Simulation summary

o-ZrO$_2$ (Pca21) with 6.25 cation % Al filled layer by layer into adjacent cation planes stacked along [001] and compensating vacancies at 1.56% of the O positions, Zr$_{30}$Al$_2$O$_{63}$ periodic cell, no epitaxial constraint, relaxed lattice | HSE06 | mean static k value at fixed strain: 25.0 | ε$_{11}$^S (static, a = long axis): 20.5 | static dielectric tensor component ε$_{22}$ at constant strain: 26.5 | static dielectric constant along the polar c axis at fixed strain: 28.0
MgO (magnesium oxide), substitutional N impurity at the O site, net spin moment: 1 μB for charge +4, 0 μB for charge +3 | r2SCAN (remark: it has rearranged away from the named sites; the spin is unsure; an unsure charge correction; one charge would lose its carrier to a band; such energies were too low in their lab check) | vertical emission energy for radiative capture of an electron by the defect in charge state +4: 4.72 eV | vertical excitation energy from the VBM to the defect level, initial charge state +4: 0.97 eV
gas-phase dissociation Mg(NH2)(NHtBu) → Mg(NH2) + NHtBu | r²SCAN-D4//ωB97X-D3(BJ) (remark: not checked against measurements) | 0 K bond dissociation energy: 3.07 eV
pristine (111) facet of Al, ordered monolayer of the phosphonic acid C11H25O3P (R-PO(OH)2 → RPO3H* + ½ H2, R = undecyl) | rev-vdW-DF2 (remark: this kind of calculation missed its lab check) | packing density with the lowest energy per molecule among 3.63, 4.15 and 4.84: 4.15 molecules/nm²
α-cristobalite SiO$_2$(101) slab bearing 4.9 single silanols (≡Si-OH) per square nanometer of surface, band of the bend of OH bonded to Si (mixed with the Si-O stretch of OH bonded to Si; motion of the slab's own bonds; the 3rd highest in wavenumber of 3 such; one mode per cell) at the reacting site after the step O-H* + SiPh(OMe)3 → O-SiPh(OMe)2* + MeOH, lateral cell size 1.6 nm² | PBEsol (remark: not checked against measurements; another conformer than in r2SCAN+rVV10; the product may have lower forms) | integrated IR absorption intensity per cell, polarised along the surface normal: 0.8 km/mol
hydroxylated hexagonal La2O3(0001), with 10.0 OH per nm², C atom (in C2H3O2; bonded to 2 O and C) of reacted acetic acid (split into C2H3O2 (on La) and H (on O)), coverage 0.83 per nm² | r²SCAN ΔSCF on r²SCAN+rVV10 geometries (remark: its lab check passed, but had no case like this; one of several forms of this termination; the surface is metastable, as it has a lower form; other products may be lower; a little less sure, as it converged slowly) | C 1s BE (vs. E$_{vac}$ of the adsorbate-free surface, one-point calibration to experiment): 292.39 eV
Co solute at the Σ9 (114)[1$\bar{1}$0] STGB in fcc Ir, on Ir sites, solute coverage 0.8 atoms/nm² | r2SCAN (remark: a lower structure may exist) | minimum Co-Ir distance: 2.54 Å | net Bader charge of the Co solute atom: 0.56 e | normal expansion relative to the clean grain boundary: -0.02 Å
Ag_Si in tetragonal MoSi$_2$(110) (Mo/Si termination, site depth 4.5 Å) | rev-vdW-DF2 (remark: run without spin, though it may be magnetic) | height of Ag relative to the top atomic plane of the clean surface: -4.53 Å | off-site displacement of Ag: 0.06 Å | closest silver–silicon contact distance: 2.58 Å | closest silver–molybdenum contact distance: 2.71 Å | Bader effective charge of Ag: -0.42 e | greatest distance moved by a host atom: 0.16 Å
O-doped SiGe (F-43m, 6.25% of Ge sites substituted, 1.5×10²¹ cm⁻³), ordered alloy, periodic array of neutral dopants, at the undoped r2SCAN lattice, site symmetry mm2, no spin-orbit coupling | LAK on r²SCAN geometries (remark: not checked against measurements; the host is distorted throughout the cell) | calculated energy gap between the highest occupied and lowest unoccupied bands of the doped cell on the k-point mesh: 0.244 eV
4H-silicon carbide in P6$_3$mc, defect pair of a Si monovacancy and a substitutional As impurity at the Si site, 4H polytype, charge -3, on the Si site with 4 C at 1.88 to 1.89 Å and the Si site with 4 C at 1.89 to 1.90 Å, atom: As with 4 C at 1.82 to 1.96 Å, part of the defect | r2SCAN | ground-state Bader charge of As: 1.32 e
a-In–Ga–Zn–O with cation ratio In:Ga:Zn = 3:2:1, Zn atom (bonded to 4 O at 1.95 to 2.13 Å), pristine, quenched model 8 | LAK on r²SCAN geometries (remark: such values missed their lab check; a learned potential made the glass) | ⁶⁷Zn NMR quadrupolar coupling parameter C_Q: 27.5 MHz
Ru(acac)2(CO)2 adsorbed on Al/Ru-terminated RuAl(110), acac: acetylacetonate | detailed balance with unit sticking on rev-vdW-DF2 (remark: this method missed its lab check on binding energies) | log10 k$_{des}$(200 °C) in s⁻¹: -11.7 | log10 k$_{des}$(300 °C) in s⁻¹: -5.8 | log10 k$_{des}$(400 °C) in s⁻¹: -1.6
4-atom Mn cluster on a free-standing MoS$_2$ monolayer with 1/16 of the top-layer S atoms removed, most favorable stacked or standing-up configuration | r²SCAN+rVV10 | minimum Mn–Mn distance within the cluster: 2.39 Å | closest contact with a surface S atom: 2.27 Å | q$_B$(cluster): 1.57 e | Σm_Hirshfeld over the cluster atoms (spin only): 2.3 μ_B | adhesion energy relative to the free cluster frozen in its supported geometry (positive = bound): 6.03 eV
conversion of [TaO(OH)$_4$(H$_2$O)]⁻ by C$_4$H$_6$O$_5$ into [Ta(C$_4$H$_3$O$_5$)(OH)$_3$]⁻ plus 3 H$_2$O in aqueous solution, ligand, in any protonation state: L-malate | ωB97M-V/SMD//B3LYP-D4 with no outer waters (remark: not checked against measurements, and ωB97M-V/SMD's mean absolute error on binding constants is 9.3 log units) | log K$_{eq}$ at 25 °C: 17.8 | Δ$_r$G⦵(25 °C): -101.7 kJ/mol
ZnO (zinc oxide), defect pair of an interstitial H atom and a substitutional F impurity at the O site, net spin moment: 1 μB for charge +1, 0 μB for charge 0 | DD-r²SCAN (remark: one charge is never the lowest (negative U); the pair isn't bound at some charges; one vibration describes it poorly; such values missed their lab check) | electron–phonon coupling strength (Huang–Rhys factor) in charge state +1, from the geometry of charge state 0: 48 | 1D effective phonon energy ħΩ, charge +1, +1/0 CCD: 25 meV | electron–phonon coupling strength (Huang–Rhys factor) in charge state 0, from the geometry of charge state +1: 63 | 1D effective phonon energy ħΩ, charge 0, +1/0 CCD: 20 meV
reaction TaCp2* → Ta(Cp)* + (Cp)* on N-terminated ε-TaN(10-11) | harmonic transition-state theory on r²SCAN+rVV10//rev-vdW-DF2 (remark: the same calculation in rev-vdW-DF2 missed its lab check on barriers; only an estimate, as no saddle converged) | lg(k$_{fwd}$/s⁻¹) at 200 °C: 2.5 | lg(k$_{fwd}$/s⁻¹) at 300 °C: 4.3 | lg(k$_{fwd}$/s⁻¹) at 400 °C: 5.7 | log10 of the reverse rate coefficient in s⁻¹ per surface site at 300 °C, for unit coverages of the reacting species: 0.6